## ordered Hf0.5Zr0.5O2 (P-1, #2), gallium atom occupying a zirconium lattice site, ordered alloy, chemical potentials referenced to the elemental phases
hybrid DFT (HSE06) results
remark: a hybrid suits this metal reservoir poorly; not checked against measurements
formation energy with Fermi level in mid gap: 6.39 eV
most stable charge with Fermi level in mid gap: -1 e
formation energy with Fermi level at valence band top (charge +1): 6.77 eV
formation energy with Fermi level at valence band top (charge -1): 9.12 eV
formation energy with Fermi level at valence band top (charge -3): 19.93 eV

## α-SnO (P4/nmm), interstitial Au, with the pure elements as reservoirs
hybrid DFT (HSE06) results
remark: an unsure finite-size correction; a lower state may be missing; not checked against measurements
formation energy with Fermi level in mid gap: 2.14 eV
most stable charge with Fermi level in mid gap: 1 e
formation energy with Fermi level at valence band top (charge +1): 1.97 eV

## zinc-blende BP (F-43m), interstitial Ru, with the pure elements as reservoirs
hybrid DFT (HSE06) results
remark: a lower state may be missing; a hybrid suits this metal reservoir poorly; not checked against measurements
formation energy with Fermi level in mid gap: 5.21 eV
most stable charge with Fermi level in mid gap: 0.00 e
formation energy with Fermi level at valence band top (charge +1): 4.55 eV
formation energy with Fermi level at valence band top (charge 0): 5.21 eV
formation energy with Fermi level at valence band top (charge -1): 6.90 eV

## alpha-As2Te3, tin atom occupying a tellurium lattice site, at the 4i position with 3 As nearest neighbours, average bond length 2.80 Å, with elemental reservoirs
rev-vdW-DF2 with HSE06 band edges results
remark: not checked against measurements
formation energy with Fermi level in mid gap: 0.96 eV
most stable charge with Fermi level in mid gap: -1 e